Q: What does r2SCAN+rVV10 give for the (010) surface of monoclinic Zr2NiGe2 (space group #12) (7.9 Å thick film)?
A: The N(E) within ~0.2 eV of EF is 0.728 states/eV per atom.

Q: What does r²SCAN give for the (001) surface of orthorhombic NbW6Mo5 (space group #71) (13.4 Å thick film) (remark: doubtful)?
A: The N(E) within ~0.2 eV of EF is 0.608 states/eV per atom.

Task: estimate the r2SCAN+SOC result for the (100) surface of V3W2Mo3 (space group Immm) (4.6 Å film).
Answer: N(E) within ~0.2 eV of EF 1.150 states/eV per atom

Q: What does HSE12s give for the (10-10) surface of In5Bi (space group R32) (9.9 Å film) (remark: doubtful: the cells may differ in a second way, such as a distortion that only some of them made, so their differences needn't come from the stated change)?
A: The N(E) within ~0.2 eV of EF is 0.321 states/eV per atom.

Q: What does TM give for the (11-20) surface of WRuB4 (space group P-6m2) (8.7 Å film)?
A: The N(E) within ~0.2 eV of EF is 0.422 states/eV per atom.

Q: What does GGA-PBEsol give for tetragonal Ti2VC3 (space group #139)?
A: The N(E) within ~0.2 eV of EF is 0.350 states/eV per atom.

Q: What does r2SCAN+D3(BJ) give for the (101) surface of khatyrkite (Al2Cu) (9.4 Å thick film)?
A: The N(E) within ~0.2 eV of EF is 0.372 states/eV per atom.

Q: What does r2SCAN+SOC give for the (100) surface of tetragonal TiNb7 (space group #139) (6.9 Å thick film)?
A: The N(E) within ~0.2 eV of EF is 1.349 states/eV per atom.

Q: What does r2SCAN+SOC give for the (10-10) surface of hexagonal Li2IrSi3 (space group #194) (4.3 Å thick film) (remark: doubtful)?
A: The N(E) within ~0.2 eV of EF is 0.366 states/eV per atom.

Task: estimate the optB86b-vdW result for tetragonal Zr2NbIn (space group #123).
Answer: N(E) within ~0.2 eV of EF 1.027 states/eV per atom and mean magnitude of the group velocity on the Fermi surface 3.401 10⁵ m/s

Task: estimate the r²SCAN result for the (110) surface of Ba3Au2Ge4 (space group C2/m) (8.3 Å film).
Answer: N(E) within ~0.2 eV of EF 0.558 states/eV per atom

Task: estimate the GGA-PBEsol result for the (11-20) surface of hexagonal Zr2BTe (space group #194) (9.0 Å thick film).
Answer: N(E) within ~0.2 eV of EF 0.487 states/eV per atom